Computed values

- Si2 Ti1 Zr1 (space group P2₁/m, monoclinic), (010) facet, 5.5 Å film: DFT (LDA) surface energy per unit area 2.2 J m-2
- Pd1 Pt1 S2 (space group P2/m, monoclinic), (100) facet, 21.4 Å film: SCAN (remark: doubtful: it includes the strain energy of another functional's geometry) surface energy per unit area 0.7 J m-2